When InGaNAs in R3m is calculated with TM, the calculated electronic band gap is 0.00 eV.
We ran vdW-DF2 on a substitutional Ag impurity at the Al site (AgAl) in chalcopyrite copper aluminum selenide in I-42d (1/8 substitution) (remark: doubtful: the moment doesn't fit the electron count, so bands are partly filled on this k-mesh) and found that its total spin moment ms of the cell is 0.532 μB and its maximum atom-resolved spin moment is 0.029 μB.
We ran PBEsol+D3 on a substitutional N impurity at the O site (NO) (next to 1 Mg, 2 Sn and 1 Zn) in MgZn3Sn2O8 in C2/m (1/16 substitution) (remark: doubtful: it includes the strain energy of another functional's geometry) and found that its energy of substitution is 4.57 eV.
When a substitutional Ge impurity at the Al site (GeAl) in silver aluminium diselenide in P3m1 (25% Ge-doped) is calculated with r²SCAN, the calculated E_LUMO − E_HOMO is 0.000 eV.
When Sr4MoWO8 in Cmmm is calculated with MACE-MPA-0 (machine-learned potential) (remark: doubtful: the cell and its end members may not have kept one structure), the mixing enthalpy with respect to I4/mmm Sr2MoO4 and I4/mmm Sr2WO4 is -35.07 meV atom⁻¹.
When a substitutional Ge impurity at the Al site (GeAl) in In2AlPSb2 in I-4m2 (1/5 substitution) is calculated with HSE06, the calculated largest gap near EF is 0.464 eV and the calculated E_LUMO − E_HOMO is 0.000 eV.
We ran r²SCAN+rVV10+SOC on Ti3Ru2Pt in P4/mmm and found that its density of states within about 0.2 eV of the Fermi energy is 0.820 states/eV per atom.
We ran r²SCAN on Hg substituting for Ga (next to 1 As and 3 P) in Ga3P2As in P63mc (1 in 24) (remark: doubtful: the moment doesn't fit the electron count, so bands are partly filled on this k-mesh) and found that its total spin moment ms of the cell is 0.556 μB and its maximum atom-resolved spin moment is 0.075 μB.